First-principles data

## ZrReSe4 [P-6m2, No. 187]
PBE+D3(BJ) results
mass density: 7.478 g/cc
⟨dNN⟩: 2.604 angstrom
length of lattice vector a: 3.507 angstrom
unit-cell edge length c: 12.37 angstrom
⟨d⟩ from the Zr site to its 6 NNs: 2.667 angstrom

## VO2 (vanadium dioxide) [Fm-3m, No. 225]
PBE results
mass density: 5.149 g/cc
⟨dNN⟩: 2.056 angstrom
length of lattice vector a: 4.747 angstrom
shortest interatomic distance involving V: 2.056 angstrom
lab value: VO2 (P21/c): density 4.65 g/cm³

## B5As2Sb3 [R3m, No. 160]
PBE results
mass density: 5.675 g/cc
⟨dNN⟩: 2.168 angstrom
length of lattice vector a: 3.612 angstrom
unit-cell edge length c: 44.21 angstrom
⟨d⟩ from the B site to its 4 NNs: 2.212 angstrom

## ordered Rb0.5Li0.5TaO3 [Pmm2, No. 25]
PBEsol results
mass density: 7.176 g/cc
⟨dNN⟩: 2.030 angstrom
length of lattice vector a: 3.989 angstrom
b: 7.961 angstrom
unit-cell edge length c: 4.010 angstrom
⟨d⟩ from the Rb site to its 12 NNs: 2.851 angstrom

## ordered Mg0.25Hg0.5Zn0.25Se [C2, No. 5]
PBEsol results
mass density: 6.321 g/cc
⟨dNN⟩: 2.549 angstrom
length of lattice vector a: 8.377 angstrom
b: 24.13 angstrom
unit-cell edge length c: 5.914 angstrom
lattice parameter β (conventional cell): 134.8 deg

## Pb3Si3N8 [R3, No. 146]
PBEsol results
mass density: 7.580 g/cc
⟨dNN⟩: 1.839 angstrom
length of lattice vector a: 9.817 angstrom
unit-cell edge length c: 6.441 angstrom
⟨d⟩ from the Pb site to its 4 NNs: 2.109 angstrom

## InBPAs [Pmm2]
PBEsol results
mass density: 5.133 g/cc
⟨dNN⟩: 2.196 angstrom
length of lattice vector a: 3.582 angstrom
b: 3.694 angstrom
unit-cell edge length c: 5.661 angstrom
⟨d⟩ from the B site to its 4 NNs: 2.113 angstrom

## Li3Sb (lithium antimonide) [P4/mmm, No. 123]
PBEsol results
mass density: 3.303 g/cc
⟨dNN⟩: 2.931 angstrom
length of lattice vector a: 4.146 angstrom
unit-cell edge length c: 4.171 angstrom
⟨d⟩ from the Li site to its 12 NNs: 2.937 angstrom
lab value: Li3Sb (phase not stated): density 3.2 g/cm³ (290 K)

## Pd2AgAu [Fm-3m]
PBEsol results
mass density: 13.69 g/cc
⟨dNN⟩: 2.732 angstrom
length of lattice vector a: 6.309 angstrom
⟨d⟩ from the Au site to its 8 NNs: 2.732 angstrom

## Cd2NbC2 [Imm2, No. 44]
PBEsol results
mass density: 6.104 g/cc
⟨dNN⟩: 2.181 angstrom
length of lattice vector a: 3.175 angstrom
b: 8.576 angstrom
unit-cell edge length c: 6.828 angstrom
⟨d⟩ from the Nb site to its 4 NNs: 2.126 angstrom

## ordered Cs0.5Rb0.5CaI3 [P4/mmm, No. 123]
PBEsol results
mass density: 3.915 g/cc
⟨dNN⟩: 3.290 angstrom
length of lattice vector a: 6.080 angstrom
unit-cell edge length c: 12.16 angstrom
⟨d⟩ from the Ca site to its 6 NNs: 3.040 angstrom

## NaGe2 [P-3m1]
PBEsol results
mass density: 4.013 g/cc
⟨dNN⟩: 2.682 angstrom
length of lattice vector a: 4.007 angstrom
unit-cell edge length c: 5.005 angstrom
⟨d⟩ from the Na site to its 6 NNs: 3.102 angstrom

## MgCdZn2Te4 [P3m1]
PBE results
mass density: 4.974 g/cc
⟨dNN⟩: 2.725 angstrom
length of lattice vector a: 4.498 angstrom
unit-cell edge length c: 14.82 angstrom
⟨d⟩ from the Te site to its 4 NNs: 2.764 angstrom

## Zr3NbC4 [Pm-3m, No. 221]
r2SCAN results
mass density: 6.851 g/cc
⟨dNN⟩: 2.325 angstrom
length of lattice vector a: 4.649 angstrom
⟨d⟩ from the Nb site to its 6 NNs: 2.325 angstrom

## Fe2P (diiron phosphide) [Fm-3m, No. 225]
PBEsol results
mass density: 6.917 g/cc
⟨dNN⟩: 2.232 angstrom
length of lattice vector a: 5.155 angstrom
⟨d⟩ from the Fe site to its 4 NNs: 2.232 angstrom
lab value: Fe2P (hexagonal, P-62m): density 6.9 g/cm³ (theoretical density)

## ScB7N8 [Cm, No. 8]
PBE+D3(BJ) results
mass density: 2.567 g/cc
⟨dNN⟩: 1.478 angstrom
length of lattice vector a: 14.66 angstrom
b: 2.569 angstrom
unit-cell edge length c: 8.657 angstrom
lattice parameter β (conventional cell): 112.5 deg

## RhRuAl2 [P4/mmm]
PBE results
mass density: 7.937 g/cc
⟨dNN⟩: 2.598 angstrom
length of lattice vector a: 4.235 angstrom
unit-cell edge length c: 3.008 angstrom
⟨d⟩ from the Ru site to its 8 NNs: 2.598 angstrom

## MoP [I41md]
LDA results
mass density: 7.508 g/cc
⟨dNN⟩: 2.428 angstrom
length of lattice vector a: 3.182 angstrom
unit-cell edge length c: 11.09 angstrom
⟨d⟩ from the Mo site to its 6 NNs: 2.435 angstrom
lab value: MoP (hexagonal, P-6m2): density 7.34 g/cm³ (298 K)

## ordered Hg0.5Zn0.5Se0.5Te0.5 [Pmm2, No. 25]
PBE+D3(BJ) results
mass density: 7.721 g/cc
⟨dNN⟩: 2.718 angstrom
length of lattice vector a: 4.399 angstrom
b: 4.417 angstrom
unit-cell edge length c: 5.230 angstrom
⟨d⟩ from the Hg site to its 8 NNs: 2.934 angstrom

## ordered Hg0.5Zn0.5Se [P63mc, No. 186]
PBE results
mass density: 6.501 g/cc
⟨dNN⟩: 2.545 angstrom
length of lattice vector a: 4.233 angstrom
unit-cell edge length c: 13.96 angstrom
⟨d⟩ from the Se site to its 4 NNs: 2.605 angstrom

## diamond-cubic germanium [Fd-3m, No. 227]
PBE results
mass density: 5.050 g/cc
⟨dNN⟩: 2.494 angstrom
length of lattice vector a: 5.760 angstrom
⟨d⟩ from the Ge site to its 4 NNs: 2.494 angstrom
lab value: density 5.323 g/cm³ (cubic, 298 K), a = 5.657 Å (diamond)

## TaVS5 [I4mm, No. 107]
PBE results
mass density: 2.918 g/cc
⟨dNN⟩: 2.236 angstrom
length of lattice vector a: 6.320 angstrom
unit-cell edge length c: 11.17 angstrom
⟨d⟩ from the S site to its 2 NNs: 2.290 angstrom

## B2 rubidium iodide
PBE results
mass density: 3.906 g/cc
⟨dNN⟩: 3.885 angstrom
length of lattice vector a: 4.486 angstrom
⟨d⟩ from the Rb site to its 8 NNs: 3.885 angstrom
lab value: RbI (Fm-3m): density 3.48 g/cm³

## Mn5FeSi2 [Amm2, No. 38]
r2SCAN results
mass density: 6.410 g/cc
⟨dNN⟩: 2.522 angstrom
length of lattice vector a: 4.182 angstrom
b: 5.488 angstrom
unit-cell edge length c: 8.731 angstrom
⟨d⟩ from the Si site to its 12 NNs: 2.608 angstrom